## gaseous Se(NH2)(OiPr), name: amido(isopropoxo)selenium
ωB97X-D3(BJ) results
interatomic distance d(Se-N): 1.800 Å
interatomic distance d(Se-O): 1.794 Å
angle between the Se–N and Se–O bonds: 103 deg

## gaseous Se(NCO)2
PBE0-D3(BJ) results
R(Se-N), central atom-ligand: 1.838 Å
intrinsic atomic orbital (IAO) charge of the central Se atom: 0.61 e
Bader partial charge on the Se centre: 0.91 e

## gaseous Se(NMe2)2, name: bis(dimethylamido)selenium
ωB97X-D3(BJ) results
r(Se-N) (center to ligand): 1.820 Å
N-Se-N bond angle: 108 deg